Compound	Space group	Method	Remark	Result
GeTl2Se2O8	R-3m	GGA-PBEsol	-	elastic tensor component C13 19.96 GPa; elastic tensor component C33 39.29 GPa; elastic tensor component C44 6.95 GPa; Poisson's ratio (Voigt–Reuss–Hill average) 0.352; longitudinal sound speed in the polycrystalline material 2.759 km s⁻¹; shear sound speed (polycrystalline) 1.318 km s⁻¹
LaYGa2	P4/mmm	HSE	-	elastic tensor component C13 46.08 GPa; elastic tensor component C33 96.17 GPa; elastic tensor component C44 51.41 GPa; Poisson's ratio (Voigt–Reuss–Hill average) 0.255; longitudinal sound speed in the polycrystalline material 4.214 km s⁻¹; shear sound speed (polycrystalline) 2.416 km s⁻¹
ZrAg₂Au	I4/mmm, tetragonal	GGA-PBEsol	-	elastic tensor component C13 128.7 GPa; elastic tensor component C33 161.1 GPa; elastic tensor component C44 76.60 GPa; Poisson's ratio (Voigt–Reuss–Hill average) 0.363; longitudinal sound speed in the polycrystalline material 4.121 km s⁻¹; shear sound speed (polycrystalline) 1.913 km s⁻¹
La₂PtAu	R3̄m, rhombohedral	GGA-PBEsol	-	elastic tensor component C13 64.35 GPa; elastic tensor component C33 89.49 GPa; elastic tensor component C44 31.40 GPa; intraband plasma frequency ωp (isotropic average) 4.419 eV; Drude ħω_p (ab-plane component) 4.396 eV; Drude plasma energy ħω_p along the c axis 4.467 eV
In₂Ga₂AlP₅	R3m, rhombohedral	GGA-PBEsol	-	elastic tensor component C13 41.18 GPa; elastic tensor component C33 151.8 GPa; elastic tensor component C44 35.92 GPa; Poisson's ratio (Voigt–Reuss–Hill average) 0.273; empirical-model Hv 6.172 GPa; longitudinal sound speed in the polycrystalline material 5.636 km s⁻¹
Pd2GaSi	P4/mmm	GGA-PBEsol	-	elastic tensor component C13 145.8 GPa; elastic tensor component C33 181.2 GPa; elastic tensor component C44 41.76 GPa; intraband plasma frequency ωp (isotropic average) 6.626 eV; Drude ħω_p (ab-plane component) 6.870 eV; Drude plasma energy ħω_p along the c axis 6.109 eV
MgCd2WO6	R3	r²SCAN	-	elastic tensor component C13 85.65 GPa; elastic tensor component C33 172.1 GPa; elastic tensor component C44 69.94 GPa; Poisson's ratio (Voigt–Reuss–Hill average) 0.286; longitudinal sound speed in the polycrystalline material 5.558 km s⁻¹; shear sound speed (polycrystalline) 3.043 km s⁻¹
Li₂CaTiO₄	I4̄2m, tetragonal	PBEsol+D3(BJ)	-	elastic tensor component C13 57.85 GPa; elastic tensor component C33 100.0 GPa; elastic tensor component C44 33.83 GPa; Poisson's ratio (Voigt–Reuss–Hill average) 0.330; longitudinal sound speed in the polycrystalline material 6.604 km s⁻¹; shear sound speed (polycrystalline) 3.326 km s⁻¹
LiCd2AlS4	I-42m	GGA-PBEsol	-	elastic tensor component C13 46.11 GPa; elastic tensor component C33 64.68 GPa; elastic tensor component C44 29.00 GPa; Poisson's ratio (Voigt–Reuss–Hill average) 0.337; longitudinal sound speed in the polycrystalline material 4.627 km s⁻¹; shear sound speed (polycrystalline) 2.293 km s⁻¹
BeZn₃S₄	P4̄m2, tetragonal	GGA-PBEsol	-	elastic tensor component C13 66.55 GPa; elastic tensor component C33 120.0 GPa; elastic tensor component C44 53.23 GPa; Poisson's ratio (Voigt–Reuss–Hill average) 0.294; longitudinal sound speed in the polycrystalline material 5.931 km s⁻¹; shear sound speed (polycrystalline) 3.206 km s⁻¹
Al₃PAs₂	I4̄m2, tetragonal	GGA-PBEsol	-	elastic tensor component C13 58.10 GPa; elastic tensor component C33 113.8 GPa; elastic tensor component C44 53.83 GPa; Poisson's ratio (Voigt–Reuss–Hill average) 0.271; empirical-model Hv 6.295 GPa; longitudinal sound speed in the polycrystalline material 6.352 km s⁻¹
CaMg₅As₄	P3̄m1, trigonal	r²SCAN	-	elastic tensor component C13 27.23 GPa; elastic tensor component C33 99.88 GPa; elastic tensor component C44 32.31 GPa; Poisson's ratio (Voigt–Reuss–Hill average) 0.265; longitudinal sound speed in the polycrystalline material 5.381 km s⁻¹; shear sound speed (polycrystalline) 3.043 km s⁻¹
HfTiZnGa	I4̄m2, tetragonal	GGA-PBEsol	-	elastic tensor component C13 105.1 GPa; elastic tensor component C33 168.8 GPa; elastic tensor component C44 99.67 GPa; Poisson's ratio (Voigt–Reuss–Hill average) 0.307; longitudinal sound speed in the polycrystalline material 4.631 km s⁻¹; shear sound speed (polycrystalline) 2.443 km s⁻¹
Al₄PAs₂Sb	P4̄2m, tetragonal	r²SCAN	-	elastic tensor component C13 53.45 GPa; elastic tensor component C33 112.6 GPa; elastic tensor component C44 54.86 GPa; Poisson's ratio (Voigt–Reuss–Hill average) 0.255; empirical-model Hv 6.448 GPa; longitudinal sound speed in the polycrystalline material 6.023 km s⁻¹
Li₂TlGaTe₄	I4̄, tetragonal	GGA-PBEsol	-	elastic tensor component C13 23.00 GPa; elastic tensor component C33 38.60 GPa; elastic tensor component C44 14.91 GPa; Poisson's ratio (Voigt–Reuss–Hill average) 0.325; longitudinal sound speed in the polycrystalline material 2.760 km s⁻¹; shear sound speed (polycrystalline) 1.406 km s⁻¹
Sr₂CaTe₃	P3̄m1, trigonal	SOGGA	-	elastic tensor component C13 27.43 GPa; elastic tensor component C33 58.52 GPa; elastic tensor component C44 31.87 GPa; Poisson's ratio (Voigt–Reuss–Hill average) 0.248; longitudinal sound speed in the polycrystalline material 3.750 km s⁻¹; shear sound speed (polycrystalline) 2.171 km s⁻¹
ScTlSSe	P6̄m2, hexagonal	GGA-PBEsol	-	elastic tensor component C13 33.91 GPa; elastic tensor component C33 104.4 GPa; elastic tensor component C44 29.66 GPa; Poisson's ratio (Voigt–Reuss–Hill average) 0.263; longitudinal sound speed in the polycrystalline material 3.823 km s⁻¹; shear sound speed (polycrystalline) 2.167 km s⁻¹
CdGa₂SiAs₄	I4̄2m, tetragonal	GGA-PBEsol	-	elastic tensor component C13 51.36 GPa; elastic tensor component C33 98.20 GPa; elastic tensor component C44 49.36 GPa; Poisson's ratio (Voigt–Reuss–Hill average) 0.265; longitudinal sound speed in the polycrystalline material 4.770 km s⁻¹; shear sound speed (polycrystalline) 2.696 km s⁻¹
Li₄BaSb₂	R3̄m, rhombohedral	GGA-PBEsol	-	elastic tensor component C13 9.90 GPa; elastic tensor component C33 67.24 GPa; elastic tensor component C44 18.10 GPa; Poisson's ratio (Voigt–Reuss–Hill average) 0.190; longitudinal sound speed in the polycrystalline material 3.960 km s⁻¹; shear sound speed (polycrystalline) 2.451 km s⁻¹
Zr₂Sn	I4/mmm, tetragonal	GGA-PBEsol	-	elastic tensor component C13 83.00 GPa; elastic tensor component C33 141.5 GPa; elastic tensor component C44 73.63 GPa; Poisson's ratio (Voigt–Reuss–Hill average) 0.315
Cs₂SrCl₄	I4/mmm, tetragonal	HSE	-	elastic tensor component C13 7.84 GPa; elastic tensor component C33 31.53 GPa; elastic tensor component C44 4.96 GPa; Poisson's ratio (Voigt–Reuss–Hill average) 0.301; longitudinal sound speed in the polycrystalline material 2.986 km s⁻¹; shear sound speed (polycrystalline) 1.595 km s⁻¹
Ca₂TeI₂	R3̄m, rhombohedral	optB88-vdW	-	elastic tensor component C13 10.46 GPa; elastic tensor component C33 26.49 GPa; elastic tensor component C44 7.43 GPa; Poisson's ratio (Voigt–Reuss–Hill average) 0.268
cesium tellurate (Cs₂TeO₄)	I4/mmm, tetragonal	GGA-PBEsol	doubtful: it relaxed to a cell whose proportions differ from the given one's by over 8%	elastic tensor component C13 18.78 GPa; elastic tensor component C33 35.59 GPa; elastic tensor component C44 15.13 GPa; Poisson's ratio (Voigt–Reuss–Hill average) 0.215; longitudinal sound speed in the polycrystalline material 3.667 km s⁻¹; shear sound speed (polycrystalline) 2.210 km s⁻¹
Ba₄SbTe₂I	I4/mmm, tetragonal	GGA-PBEsol	-	elastic tensor component C13 7.75 GPa; elastic tensor component C33 63.05 GPa; elastic tensor component C44 9.39 GPa; Poisson's ratio (Voigt–Reuss–Hill average) 0.266; longitudinal sound speed in the polycrystalline material 3.104 km s⁻¹; shear sound speed (polycrystalline) 1.753 km s⁻¹
AuNi₂Sn	P4/mmm, tetragonal	HSE	-	elastic tensor component C13 149.8 GPa; elastic tensor component C33 194.8 GPa; elastic tensor component C44 86.09 GPa; Poisson's ratio (Voigt–Reuss–Hill average) 0.365; longitudinal sound speed in the polycrystalline material 4.272 km s⁻¹; shear sound speed (polycrystalline) 1.970 km s⁻¹
BaTaN₂	R3̄m, rhombohedral	GGA-PBEsol	-	elastic tensor component C13 95.43 GPa; elastic tensor component C33 350.8 GPa; elastic tensor component C44 118.7 GPa; Poisson's ratio (Voigt–Reuss–Hill average) 0.221; longitudinal sound speed in the polycrystalline material 5.813 km s⁻¹; shear sound speed (polycrystalline) 3.479 km s⁻¹
Ti₃Au	P4/mmm, tetragonal	r²SCAN	-	elastic tensor component C13 121.7 GPa; elastic tensor component C33 155.4 GPa; elastic tensor component C44 89.24 GPa; Poisson's ratio (Voigt–Reuss–Hill average) 0.330; longitudinal sound speed in the polycrystalline material 4.928 km s⁻¹; shear sound speed (polycrystalline) 2.482 km s⁻¹
AgZn₂BO₄	I4̄2m, tetragonal	GGA-PBEsol	-	elastic tensor component C13 141.0 GPa; elastic tensor component C33 164.4 GPa; elastic tensor component C44 52.95 GPa; Poisson's ratio (Voigt–Reuss–Hill average) 0.376; longitudinal sound speed in the polycrystalline material 5.954 km s⁻¹; shear sound speed (polycrystalline) 2.658 km s⁻¹
BeOsSi	I4mm, tetragonal	GGA-PBEsol	-	elastic tensor component C13 120.7 GPa; elastic tensor component C33 578.8 GPa; elastic tensor component C44 221.4 GPa; Poisson's ratio (Voigt–Reuss–Hill average) 0.186; longitudinal sound speed in the polycrystalline material 6.841 km s⁻¹; shear sound speed (polycrystalline) 4.251 km s⁻¹
W₂CuNi	P4/mmm, tetragonal	HSE	-	elastic tensor component C13 211.1 GPa; elastic tensor component C33 326.1 GPa; elastic tensor component C44 145.2 GPa; Poisson's ratio (Voigt–Reuss–Hill average) 0.359
Sc₂O₂Se	P3̄m1, trigonal	AM05	-	elastic tensor component C13 86.93 GPa; elastic tensor component C33 233.8 GPa; elastic tensor component C44 87.81 GPa; Poisson's ratio (Voigt–Reuss–Hill average) 0.268; longitudinal sound speed in the polycrystalline material 7.003 km s⁻¹; shear sound speed (polycrystalline) 3.940 km s⁻¹
Ti₂ZnSn	I4/mmm, tetragonal	HSE	-	elastic tensor component C13 81.17 GPa; elastic tensor component C33 188.7 GPa; elastic tensor component C44 101.4 GPa; Poisson's ratio (Voigt–Reuss–Hill average) 0.244; longitudinal sound speed in the polycrystalline material 5.617 km s⁻¹; shear sound speed (polycrystalline) 3.268 km s⁻¹